Simulation summary

Ga₂B₄As₃Sb₃ in P3m1, neutral vacant Sb site (site 3 of 3), cell size N_atoms = 36 | DFT-r2SCAN (remark: doubtful) | net magnetic moment of the simulation cell (spin only): 0.100 Bohr magnetons | maximum local spin moment: 0.024 Bohr magnetons
Ba₂SrAg in R3m | PET-MAD-S 1.6 (machine-learned potential) (remark: without LO-TO splitting) | highest-frequency Γ mode without LO–TO splitting: 100 cm^-1
Ti₆CN₂O₃ in P1̄, neutral C-on-N antisite defect, cell size N_atoms = 36 | DFT (LDA) | average DOS within approximately ±0.4 eV of the Fermi level: 0.411 states/eV per atom
Sc5Co2 in C2/c | SOGGA | calculated VBM–CBM gap: 0.00 eV
Sr₃Ni₃Ga₄ in R3m, (112̄0)-oriented surface, 15.4 Å thin film | DFT-HSE06 | calculated VBM–CBM gap: 0.00 eV
Pt₂CuZn in P4/mmm | optB88-vdW (remark: doubtful: the average over energy may be far from the value at the Fermi level itself, and can even change the other way) | average DOS within approximately ±0.4 eV of the Fermi level: 0.551 states/eV per atom
Sb3AsTe3 in C2/m, neutral Te-on-Sb antisite (site 3 of 3), 42-atom cell | TM | average DOS within approximately ±0.4 eV of the Fermi level: 0.262 states/eV per atom
Cu₂CdSiS₄ in Pmn2₁, Ca substituting for Cd, substituted fraction x = 1/4 | DFT-r2SCAN | cell length a: 7.754 angstrom | cell parameter along the b axis: 6.402 angstrom | lattice parameter c: 6.226 angstrom | average distance from the dopant site to its 4 nearest neighbors: 2.704 angstrom | per-atom volume change ΔV/V_0: 1.071 %